First-principles data

With PW91, we obtain for BaSr3Sn4O12 [P-42m] (remark: doubtful: it includes the strain energy of another functional's geometry) an energy of mixing from SrSnO3 and BaSnO3 in the I4/mcm structure of 4.966 meV/atom.